DFT results

aqueous-phase [CrOF₄(OH)]− (six-coordinate octahedral, total spin 0) was studied in B3LYP-D4/C-PCM with 12 explicit outer waters (remark: a relaxation didn't converge; a species often fell apart among outer waters), where its av. Cr–F bond distance equals 1.869 Å, its average chromium–oxo bond length equals 1.535 Å, its mean Cr–O(hydroxido) bond length equals 1.749 Å, its no. of H-bonds donated to outer H₂O equals 0.00 and its number of H-bonds accepted from outer-shell waters equals 6.
[CrO₂F₂(H₂O)](aq) (triangular bipyramid, multiplicity 1) was studied in B3LYP-D4/C-PCM with 12 explicit outer waters, where its av. Cr–F bond distance equals 1.764 Å, its average chromium–oxo bond length equals 1.555 Å, its mean bond length ⟨Cr–Ow⟩ equals 2.240 Å, its no. of H-bonds donated to outer H₂O equals 1 and its number of H-bonds accepted from outer-shell waters equals 1.
Within B3LYP-D4/C-PCM with 12 explicit outer waters, [CrOF₄(H₂O)](aq) (six-coordinate octahedral, total spin 0) is found to have an av. Cr–F bond distance of 1.763 Å, an average chromium–oxo bond length of 1.533 Å, a mean bond length ⟨Cr–Ow⟩ of 2.190 Å, a no. of H-bonds donated to outer H₂O of 2 and a number of H-bonds accepted from outer-shell waters of 2.
Within B3LYP-D4/C-PCM with 12 explicit outer waters, the aqueous species CrO₃F₂²⁻ (triangular bipyramid, multiplicity 1) is found to have an av. Cr–F bond distance of 1.964 Å, an average chromium–oxo bond length of 1.613 Å, a no. of H-bonds donated to outer H₂O of 0.00 and a number of H-bonds accepted from outer-shell waters of 8.